Ca$_{2}$Ag$_{3}$Sn (space group R$\bar{3}$m, rhombohedral) by MS2 → average DOS within approximately ±0.2 eV of the Fermi level 0.468 states/eV per atom
W3Mo5 (space group P-4m2), on the lattice of Ta3Mo5 by GGA-PBEsol (remark: doubtful: the average over energy may be far from the value at the Fermi level itself, and can even change the other way) → average DOS within approximately ±0.2 eV of the Fermi level 0.576 states/eV per atom